Simulation summary

crystal & case & theory & remark & result \\
\hline
isolated Li⁰–Tl⁰ atom pair & lowest electronic state found, relative to the separated-atom limit & scalar-relativistic ωB97M-V & not checked against measurements & V(r = 0.125 Å) 9962.1 eV; V(r = 0.15 Å) 7067.8 eV; V(r = 0.2 Å) 3925.7 eV; V(r = 0.25 Å) 2427.1 eV; V(r = 0.3 Å) 1608.6 eV; V(r = 0.35 Å) 1106.6 eV \\
isolated Ru⁰–Lu⁰ atom pair & lowest electronic state found, relative to the separated-atom limit & scalar-relativistic LDA & not checked against measurements & V(r = 1.4 Å) 20.12 eV; V(r = 1.5 Å) 8.877 eV; V(r = 1.6 Å) 2.168 eV; V(r = 1.8 Å) -3.696 eV; V(r = 2 Å) -5.464 eV \\
isolated Ti⁰–Co⁰ atom pair & lowest electronic state found, relative to the separated-atom limit & scalar-relativistic ωB97M-V & not checked against measurements & V(r = 0.5 Å) 1066.0 eV; V(r = 0.6 Å) 537.2 eV; V(r = 0.7 Å) 285.2 eV; V(r = 0.8 Å) 159.8 eV; V(r = 0.9 Å) 92.67 eV; V(r = 1 Å) 53.69 eV \\
isolated Sc⁰–Zn⁰ atom pair & lowest electronic state found, relative to the separated-atom limit & scalar-relativistic MP2 & not checked against measurements & V(r = 0.5 Å) 1135.0 eV; V(r = 0.6 Å) 597.1 eV; V(r = 0.7 Å) 341.1 eV; V(r = 0.8 Å) 209.1 eV; V(r = 0.9 Å) 133.8 eV; V(r = 1 Å) 86.84 eV \\
an isolated pair of neutral Mg and Sn atoms & lowest electronic state found, relative to the separate atoms & scalar-relativistic Hartree-Fock & not checked against measurements & V(r = 1.1 Å) 69.49 eV; V(r = 1.2 Å) 46.66 eV; V(r = 1.3 Å) 32.35 eV; V(r = 1.4 Å) 23.03 eV; V(r = 1.5 Å) 16.58 eV; V(r = 1.6 Å) 11.99 eV \\
isolated C⁰–K⁰ atom pair & lowest electronic state found, relative to the separated-atom limit & scalar-relativistic LDA & not checked against measurements & V(r = 0.1 Å) 8549.9 eV; V(r = 0.125 Å) 6015.2 eV; V(r = 0.15 Å) 4454.8 eV; V(r = 0.2 Å) 2673.3 eV; V(r = 0.25 Å) 1706.4 eV; V(r = 0.3 Å) 1134.9 eV \\
isolated Pd⁰–W⁰ atom pair & lowest electronic state found, relative to the separated-atom limit & scalar-relativistic MP2 & not checked against measurements; lacks spin-orbit coupling, which matters here & V(r = 1.8 Å) 1.271 eV; V(r = 2 Å) -0.940 eV \\
an isolated pair of neutral Ge and Lu atoms & lowest electronic state found, relative to the separate atoms & scalar-relativistic r2SCAN & not checked against measurements & V(r = 0.35 Å) 7956.2 eV; V(r = 0.4 Å) 5361.9 eV; V(r = 0.45 Å) 3749.1 eV; V(r = 0.5 Å) 2692.5 eV; V(r = 0.6 Å) 1442.2 eV; V(r = 0.7 Å) 788.6 eV \\
isolated Ba⁰–W⁰ atom pair & lowest electronic state found, relative to the separated-atom limit & scalar-relativistic Hartree-Fock & not checked against measurements & V(r = 0.4 Å) 8698.3 eV; V(r = 0.45 Å) 6022.3 eV; V(r = 0.5 Å) 4321.3 eV; V(r = 0.6 Å) 2387.9 eV; V(r = 0.7 Å) 1377.8 eV; V(r = 0.8 Å) 824.4 eV \\
isolated C⁰–Ca⁰ atom pair & lowest electronic state found, relative to the separated-atom limit & scalar-relativistic Hartree-Fock & not checked against measurements & V(r = 0.8 Å) 70.63 eV; V(r = 0.9 Å) 42.02 eV; V(r = 1 Å) 25.98 eV; V(r = 1.1 Å) 17.02 eV; V(r = 1.2 Å) 11.91 eV; V(r = 1.3 Å) 8.777 eV \\
an isolated pair of neutral Xe and Ba atoms & lowest electronic state found, relative to the separate atoms & scalar-relativistic LDA & not checked against measurements & V(r = 2.4 Å) 3.573 eV; V(r = 2.6 Å) 1.763 eV; V(r = 2.8 Å) 0.847 eV; V(r = 3 Å) 0.398 eV; V(r = 3.25 Å) 0.149 eV; V(r = 3.5 Å) 0.043 eV \\
isolated Ar⁰–Co⁰ atom pair & lowest electronic state found, relative to the separated-atom limit & scalar-relativistic PBE0 & not checked against measurements & V(r = 1.1 Å) 42.72 eV; V(r = 1.2 Å) 28.28 eV; V(r = 1.3 Å) 18.48 eV; V(r = 1.4 Å) 12.00 eV; V(r = 1.5 Å) 7.836 eV; V(r = 1.6 Å) 5.209 eV \\